Computed values

crystal & space group & case & theory & E$_{f}$ [eV] \\
\hline
Si$_{3}$CGe$_{2}$ & Imm2, #44 & V$_\text{C}$ (q = 0), 30-atom supercell, referenced to the pure elements & PET-OMat-S (machine-learned potential) & 0.79 \\
FeBaSi$_{3}$ & I4mm, #107 & V$_\text{Si}$ (q = 0) (5-fold site), 25-atom supercell, referenced to the pure elements & PET-OMat-S (machine-learned potential) & 0.27 \\